| compound | space group | functional | remark | result | observed |
|---|---|---|---|---|---|
| Cu3NbTe2Se2 | Cmm2 | r2SCAN meta-GGA | - | lattice thermal conductivity along a at 300 K by the Boltzmann equation in r2SCAN 4.98 W/(m K); lattice thermal conductivity along b at 300 K by the Boltzmann equation in r2SCAN 4.93 W/(m K); lattice thermal conductivity along c at 300 K by the Boltzmann equation in r2SCAN 4.60 W/(m K); free path beyond which half of the heat is carried at 300 K by the Boltzmann equation in r2SCAN 76.0 nm; mean lattice thermal conductivity with one isotope of each element at 300 K by the Boltzmann equation in r2SCAN 4.91 W/(m K); share of the heat-carrying phonons' scattering that is by four-phonon collisions at 300 K by the Boltzmann equation in r2SCAN 8.7 % | - |
| orthorhombic lanthanum chromite | - | r2SCAN meta-GGA | without scattering by spins | lattice thermal conductivity along a at 300 K by the Boltzmann equation in r2SCAN 6.38 W/(m K); lattice thermal conductivity along b at 300 K by the Boltzmann equation in r2SCAN 4.79 W/(m K); lattice thermal conductivity along c at 300 K by the Boltzmann equation in r2SCAN 6.51 W/(m K); mean lattice thermal conductivity with one isotope of each element at 300 K by the Boltzmann equation in r2SCAN 5.92 W/(m K); lattice thermal conductivity in its best direction at 300 K by the Boltzmann equation in r2SCAN 6.51 W/(m K) | thermal conductivity = 0.04 W/(cm K) (perovskite) |
| monoclinic Sn3O4 (tritin tetroxide) | #14 | r2SCAN+rVV10 | - | lattice thermal conductivity along a at 300 K by the Boltzmann equation in r2SCAN 2.82 W/(m K); lattice thermal conductivity along b at 300 K by the Boltzmann equation in r2SCAN 10.02 W/(m K); lattice thermal conductivity along c at 300 K by the Boltzmann equation in r2SCAN 13.15 W/(m K); free path beyond which half of the heat is carried at 300 K by the Boltzmann equation in r2SCAN 84.3 nm; mean lattice thermal conductivity with one isotope of each element at 300 K by the Boltzmann equation in r2SCAN 8.83 W/(m K); share of the heat-carrying phonons' scattering that is by four-phonon collisions at 300 K by the Boltzmann equation in r2SCAN 4.8 % | - |
| orthorhombic Sc2TeS2 | #71 | r2SCAN+rVV10 | - | lattice thermal conductivity along a at 300 K by the Boltzmann equation in r2SCAN 7.38 W/(m K); lattice thermal conductivity along b at 300 K by the Boltzmann equation in r2SCAN 8.01 W/(m K); lattice thermal conductivity along c at 300 K by the Boltzmann equation in r2SCAN 4.66 W/(m K); free path beyond which half of the heat is carried at 300 K by the Boltzmann equation in r2SCAN 24.1 nm; mean lattice thermal conductivity with one isotope of each element at 300 K by the Boltzmann equation in r2SCAN 6.76 W/(m K); share of the heat-carrying phonons' scattering that is by four-phonon collisions at 300 K by the Boltzmann equation in r2SCAN 19.2 % | - |
| ZnO | F-43m | r2SCAN meta-GGA | - | lattice thermal conductivity along a at 300 K by the Boltzmann equation in r2SCAN 53.11 W/(m K); lattice thermal conductivity along b at 300 K by the Boltzmann equation in r2SCAN 53.11 W/(m K); lattice thermal conductivity along c at 300 K by the Boltzmann equation in r2SCAN 53.11 W/(m K); free path beyond which half of the heat is carried at 300 K by the Boltzmann equation in r2SCAN 123.7 nm; mean lattice thermal conductivity with one isotope of each element at 300 K by the Boltzmann equation in r2SCAN 59.69 W/(m K); share of the heat-carrying phonons' scattering that is by four-phonon collisions at 300 K by the Boltzmann equation in r2SCAN 13.6 % | ZnO (P63mc): thermal conductivity = 54 W/(m K) (single crystal, along c, 300 K); ZnO (wurtzite, P63mc): thermal conductivity = 60 W/(m K) (in the basal plane) |
| rhombohedral Sb2TeI | #166 | r2SCAN+rVV10 | - | lattice thermal conductivity along a at 300 K by the Boltzmann equation in r2SCAN 3.38 W/(m K); lattice thermal conductivity along b at 300 K by the Boltzmann equation in r2SCAN 3.38 W/(m K); lattice thermal conductivity along c at 300 K by the Boltzmann equation in r2SCAN 0.35 W/(m K); free path beyond which half of the heat is carried at 300 K by the Boltzmann equation in r2SCAN 17.0 nm; mean lattice thermal conductivity with one isotope of each element at 300 K by the Boltzmann equation in r2SCAN 2.39 W/(m K); share of the heat-carrying phonons' scattering that is by four-phonon collisions at 300 K by the Boltzmann equation in r2SCAN 14.2 % | - |
| crednerite MnCuO2 | - | r2SCAN meta-GGA | without scattering by spins | lattice thermal conductivity along a at 300 K by the Boltzmann equation in r2SCAN 9.58 W/(m K); lattice thermal conductivity along b at 300 K by the Boltzmann equation in r2SCAN 25.12 W/(m K); lattice thermal conductivity along c at 300 K by the Boltzmann equation in r2SCAN 29.43 W/(m K); mean lattice thermal conductivity with one isotope of each element at 300 K by the Boltzmann equation in r2SCAN 21.80 W/(m K); lattice thermal conductivity in its best direction at 300 K by the Boltzmann equation in r2SCAN 30.26 W/(m K) | - |
| triclinic BaGeO3 (barium germanate) | #2 | r2SCAN meta-GGA | - | lattice thermal conductivity along a at 300 K by the Boltzmann equation in r2SCAN 1.24 W/(m K); lattice thermal conductivity along b at 300 K by the Boltzmann equation in r2SCAN 1.35 W/(m K); lattice thermal conductivity along c at 300 K by the Boltzmann equation in r2SCAN 1.35 W/(m K); free path beyond which half of the heat is carried at 300 K by the Boltzmann equation in r2SCAN 24.8 nm; mean lattice thermal conductivity with one isotope of each element at 300 K by the Boltzmann equation in r2SCAN 1.38 W/(m K); share of the heat-carrying phonons' scattering that is by four-phonon collisions at 300 K by the Boltzmann equation in r2SCAN 7.9 % | - |